## orthorhombic-phase (100) HfO2 on top of a-SiO2, mean line of the regular O atoms inside the amorphous SiO2 in a stack
HSE06 ΔSCF results
remark: one small model of the interface; includes this model's interface dipole
ΔBE(O 1s) vs. the o-HfO2 interior mean: 1.78 eV

## clean NiSi(010) (Pnma setting, b the shortest axis), surface Si atom (bonded to H, 4 Ni and Si; 0.1 Å above the adsorbate-free surface's top heavy atom; one of 2 alike) beside reacted H2Se (split into Se (on Ni and Si) and 2 × H (on Si)), adsorbed at an areal density of 0.89/nm²
RPBE ΔSCF on r2SCAN+rVV10 geometries results
remark: its lab check passed, but had no case like this; the thin slab distorts; the surface is metastable, as it has a lower form; other products may be lower
Si 2p3/2 core-level binding energy (CLBE, Fermi-level reference, aligned to one measured peak): 99.21 eV
XPS chemical shift of Si 2p3/2 from the substrate component: -0.47 eV

## hydrolysis of the Si–O bond in the SiO2 cluster model SiF3-OSi(OH)2F by H2O in aqueous solution, 3 additional explicit water molecules, pure water, associative mechanism
ωB97M-V/C-PCM//B3LYP-D4 results
remark: this method missed its lab check
Gibbs free energy of the reactant complex relative to the separated reactants at 25 °C: 7.5 kJ/mol
G(TS1) − G(separated reactants) for Si–O formation at 25 °C: 18.1 kJ/mol
ΔG(INT1, adduct) at 25 °C relative to separated reactants: 7.0 kJ/mol
G_rel of the 2nd TS (H transfer, 25 °C, reference: reactants at infinite separation): 13.0 kJ/mol
ΔG(separated reactants → adduct Int2) at 25 °C: 16.4 kJ/mol
relative free energy ΔG of the adduct INT3 at 25 °C with the separated reactants as reference: 27.2 kJ/mol

## methylated a-SiO2 slab modeling SiOCH, bearing 2.8 Si-CH3 groups and 1.4 OH groups per nm², reaction [C4H11O3Si]* + Ru(tmm)(CO)3 → [C4H11O3Si]Ru(tmm)(CO)2* + CO (Ru(tmm)(CO)3 = tricarbonyl(trimethylenemethane)ruthenium) at a full inhibitor layer of butyltrihydroxysilane (bound by Si(nBu)(OH)3 → SiC4H11O3* + H*; 2.8 per nm²), less one molecule per cell,, 10 Pa gas pressure, 1.45 nm² cell
transition-state theory on rev-vdW-DF2//r2SCAN+rVV10 results
remark: not checked against measurements; an unconfirmed saddle; one patch of a glass that a learned potential made; the slab may have a lower form; with estimated vibrations
log10(net TOF / s⁻¹) at 150 °C, without competing reactions: -16.4
log10(net TOF / s⁻¹) at 250 °C, without competing reactions: -13.4
log10(net TOF / s⁻¹) at 350 °C, without competing reactions: -11.3